First-principles data

LaTiFe₄Si₄ in C2/m, uniaxial strain ∥ [010]: -1.5% / BLYP / calculated band gap: 0.0 eV
W2S3Se in P3m1, +2.4% biaxial strain in the (0001) plane, other dimensions held / MS2 / calculated band gap: 0.6 eV
K2Au2I3Br3 in Fmm2, on the lattice of K2Au2I3Cl3 / HSE / calculated band gap: 0.7 eV
Ge2Si5 in Cm, at 2 GPa / HSE / calculated band gap: 1.1 eV
In₂AlAs₂Sb in Imm2, same cell size and shape as In₂AlP₂Sb / PBE+D3 / calculated band gap: 0.3 eV
AuGaCl₄ in C2/m / PBE+D3(BJ) / calculated band gap: 1.0 eV
elpasolite Cs2KInF6 in Fm-3m, +3% shear strain between [110] and [001] / HSE06@PBE / calculated band gap: 7.6 eV
InGaAs₂ in P3m1, -1% isotropic strain within the (101̄0) plane / LDA (VWN) / calculated band gap: 0.0 eV; vs lab value: unstrained Ga0.5In0.5As (alloy, F-43m): band gap 0.81 eV
Ge₂N₂O in Cmc2₁, -0.5% isotropic strain within the (001) plane / PBE0@PBE / calculated band gap: 5.0 eV
In₂PBr in R3m / GW (G0W0@PBEsol) / calculated band gap: 1.6 eV
Mn₂OS in R3̄m / GGA-PBEsol / calculated band gap: 0.4 eV
Zr3GeO8 in Immm / GW (G0W0@PBE) / calculated band gap: 3.5 eV
GaSc3N4 in Pmm2, at 8 GPa / GW (G0W0@PBE) / calculated band gap: 2.2 eV
BiSbI₆, two-dimensional (2D) nanosheet, under an in-plane biaxial strain of -0.8% / WC / calculated band gap: 2.3 eV
Ba₂SrHf₃O₉ in P4/mmm / HSEsol / calculated band gap: 5.0 eV
lanthanum aluminate in I4/mcm / PBE0@PBE / calculated band gap: 5.9 eV; vs lab value: LaAlO3 (perovskite, R-3c): band gap 5.6 eV
zinc-blende beryllium selenide in F4̄3m / GW (G0W0@PBE) / calculated band gap: 3.8 eV; vs lab value: band gap 4.3 eV (adamantine, 300 K)
germanium difluoride in P2₁2₁2₁, +4.5% uniaxial deformation along [001], cell otherwise fixed / rev-vdW-DF2 / calculated band gap: 4.1 eV
Al₂GaP₃ in Cc / rSCAN / calculated band gap: 1.9 eV
macedonite (lead titanate) / GW (G0W0@PBE) / calculated band gap: 3.2 eV
w-boron nitride in P6₃mc, +2% isotropic strain within the (112̄0) plane / non-SCC DFTB (tight binding) / calculated band gap: 8.1 eV; vs lab value: unstrained BN (hexagonal, P63/mmc): band gap 5.95 eV (single crystal, direct, estimated from experiment)
CdHgTe2 in P3m1, -3% uniaxial strain along [11-20], other dimensions held / LDA / calculated band gap: 0.0 eV
PbSnSe₂ in R3̄m, +3.6% uniaxial deformation along [112̄0], cell otherwise fixed / HSE03+SOC / calculated band gap: 0.0 eV
Cs₂TlBiCl₆ in Fm3̄m / HSE06@PBE / calculated band gap: 2.8 eV